Computed values

Within MACE-MPA-0 (machine-learned potential), CoNi2Cu2 (R3m) (-1% biaxial strain in the (0001) plane) is found to have an E_strain of 2.728 meV/atom and an average of the two in-plane principal stresses (tension taken as positive) of -3.981 GPa.
Within DFT (r2SCAN), WMoO6 (Imma) (+1.5% uniaxial strain along [010], other dimensions held) (remark: doubtful) is found to have an E_strain of 4.632 meV/atom.
Within GFN1-xTB (tight binding), WS2 (P63/mmc) (+2% biaxial strain in the (0001) plane, other dimensions held) is found to have an E_strain of 9.989 meV/atom and an average of the two in-plane principal stresses (tension taken as positive) of 4.509 GPa.
Within DFT-PBEsol, NaYAsBr (P4/mmm) (-3% biaxial strain in the (001) plane) is found to have an E_strain of 24.49 meV/atom and an average of the two in-plane principal stresses (tension taken as positive) of -5.671 GPa.
Sc6GaN7 (Immm) (+0.5% biaxial strain in the (001) plane) was studied in DFT-PBEsol, where its E_strain equals 0.741 meV/atom and its average of the two in-plane principal stresses (tension taken as positive) equals 2.377 GPa.
Hf3S2Se3Te (P3m1) (+1.2% biaxial strain in the (0001) plane) was studied in r2SCAN+D3(BJ), where its E_strain equals 2.992 meV/atom and its average of the two in-plane principal stresses (tension taken as positive) equals 1.681 GPa.
ZnGa2Se4 (Ama2) (+1% biaxial strain in the (001) plane) was studied in DFT-PBEsol, where its E_strain equals 0.609 meV/atom and its average of the two in-plane principal stresses (tension taken as positive) equals 0.610 GPa.
rock-salt NaBr (Fm-3m) (+1.5% biaxial strain in the (001) plane) was studied in PW91, where its E_strain equals 1.027 meV/atom and its average of the two in-plane principal stresses (tension taken as positive) equals 0.615 GPa.
Within Tersoff (force field), SiC (P63mc) (+1.6% biaxial strain in the (0001) plane) is found to have an E_strain of 9.474 meV/atom and an average of the two in-plane principal stresses (tension taken as positive) of 9.112 GPa.
Within SevenNet-l3i5+D3(BJ) (machine-learned potential), bromellite (BeO) (+2.4% biaxial strain in the (0001) plane) is found to have an E_strain of 11.82 meV/atom and an average of the two in-plane principal stresses (tension taken as positive) of 11.03 GPa.
Within rigid-ion Morse (force field), BaSrTi2O6 (P4/mmm) (+6.75% shear strain between [110] and [001]) is found to have an E_strain of 22.54 meV/atom and a τ of 8.632 GPa.
Within optB86b-vdW, HfPtS4 (P2/m) (+2% biaxial strain in the (100) plane) is found to have an E_strain of 6.933 meV/atom and an average of the two in-plane principal stresses (tension taken as positive) of 2.764 GPa.
Within DFT-PBEsol, InGaN2 (P3m1) (-2.4% biaxial strain in the (0001) plane) is found to have an E_strain of 15.39 meV/atom and an average of the two in-plane principal stresses (tension taken as positive) of -7.807 GPa.
Sc2AlN3 (P-3m1) (+1% uniaxial strain along [11-20]) was studied in DFT-PBEsol, where its E_strain equals 1.155 meV/atom and its axial stress under uniaxial loading (tensile positive) equals 3.754 GPa.
Ba2SrTi3O9 (P4mm) (+1.6% biaxial strain in the (001) plane) was studied in PET-MAD-S 1.6 (machine-learned potential), where its E_strain equals 5.742 meV/atom and its average of the two in-plane principal stresses (tension taken as positive) equals 4.749 GPa.
dolomite CaMgC2O6 (-3.6% biaxial strain in the (0001) plane, other dimensions held) was studied in r2SCAN+rVV10, where its E_strain equals 29.21 meV/atom and its average of the two in-plane principal stresses (tension taken as positive) equals -12.89 GPa.